Computed values

crystal, case, method, surface energy [J/m2]
Heusler Co2ZrSn (1 1 1), terminated by half a plane of Zr over Co, r2SCAN meta-GGA, 2.46